Task: estimate the transition-state theory on rev-vdW-DF2//r2SCAN+rVV10 result for the reaction Mo(NtBu)2(NMe2)* + H2 → MoH(NtBu)(NHtBu)(NMe2)* on amorphous HfO2 with 6.7 OH per nm², carrying the product of O-H* + Mo(NtBu)2(NMe2)2 → O-Mo(NtBu)2(NMe2)* + HNMe2 (2.39 nm² cell, gas at 10 Pa) (remark: not checked against measurements; one patch of a glass that a learned potential made; other bonds change too; the reference surface relaxed to a lower form; with estimated vibrations).
Answer: Arrhenius activation energy of the reaction from the adsorbed state (250 °C) 1.26 eV, log10 of the rate constant of the reaction from the adsorbed state in s⁻¹ (250 °C) -1.9, log10 of the reverse rate constant in s⁻¹ (250 °C) 3.2 and log10 of the forward rate per site in s⁻¹, ignoring the reverse reaction (250 °C) -9.6

Q: What does rev-vdW-DF2//r2SCAN+rVV10 give for the reaction Ta(NtBu)(NMe2)3 → C10H26N4Ta* + H* (by C-H scission; Ta(NtBu)(NMe2)3 = (tert-butylimido)tris(dimethylamido)tantalum) at a full inhibitor layer of butanethiol (bound by BuSH → C4H9S* + ½ H2; 6.1 per nm²), less one molecule per cell, on W(110) (clean surface) (1.48 nm² cell) (remark: not checked against measurements; from a constrained structure, not a true saddle; the reference layer relaxed to a lower form)?
A: The transition-state energy (relative to the separated reactants) is 2.74 eV, the activation barrier (from the adsorbed state) is 3.37 eV and the shift of the transition-state energy by the inhibitor (inhibited less uninhibited surface, each at its best site) is 6.12 eV.